DFT results

Q: What does HSE06 with spin–orbit coupling give for the In₀.₈₁₂₅Ga₀.₁₈₇₅As₀.₀₆₂₅P₀.₉₃₇₅/In₀.₈₇₅Al₀.₁₂₅As₀.₅₆₂₅P₀.₄₃₇₅ interface (substrate: InP(001))?
A: The electron barrier from the first layer into the second is -0.110 eV, the hole barrier from the first layer into the second is -0.171 eV, the calculated first layer's gap is 1.317 eV and the calculated second layer's gap is 1.036 eV.

Q: What does r2SCAN give for PdSb on GaAs(001)?
A: The interface energy is 0.74 J/m².

Task: estimate the r2SCAN result for Ti₅Ge₃ on Si(001).
Answer: interface energy 0.59 J/m²

Q: What does r2SCAN with HSE06 band edges give for crystalline Au₃Ir/a-Al₂O₃, with 2 O/nm² at the interface (remark: a learned potential made the glass; doubtful)?
A: The hole barrier is 2.536 eV.

Q: What does r2SCAN+rVV10 with HSE06 band edges give for I213 Hg3S2Cl2(100) on F-43m TbNiSb(100) (remark: 4f levels left out)?
A: The valence offset (film less substrate) is -2.24 eV and the conduction offset (film less substrate) is 0.39 eV.

Q: What does r2SCAN+rVV10 give for the Ir(111)–δ-MoN-type MoN(0001) interface?
A: The spacing is 1.49 Å.

Q: What does r2SCAN+rVV10 with HSE06 band edges give for the orthorhombic OsP₂(001)/cubic LaAlO₃(110) interface?
A: The valence offset (film less substrate) is 3.21 eV and the conduction offset (film less substrate) is -0.29 eV.

Q: What does r2SCAN+rVV10 with HSE06 band edges give for the orthorhombic MgGeN₂(100)/rhombohedral RbNdS₂(101̄1) interface (remark: 4f levels left out)?
A: The valence offset (film less substrate) is -0.69 eV and the conduction offset (film less substrate) is 0.40 eV.

Task: estimate the r2SCAN result for Pd₃P on 4H-SiC(0001).
Answer: interface energy 1.06 J/m²

Q: What does r2SCAN+rVV10 give for cubic LaPd₃(111) deposited on corundum-type Mg₄Nb₂O₉(0001)?
A: The shortest distance across is 2.50 Å and the interface dipole is 1.15 eV.

Q: What does r2SCAN+rVV10 give for hexagonal Cr₂AlC(0001) deposited on orthorhombic Si₂CN₄(100) (remark: this method failed a lab check: work of separation)?
A: The work of separation is 2.54 J/m².

Task: estimate the r2SCAN+rVV10 with HSE06 band edges result for a film of cubic FeRh(100) on cubic GaN(100) (remark: this method failed a lab check: a barrier's change between two metals on one substrate).
Answer: electron barrier 1.12 eV and hole barrier 1.89 eV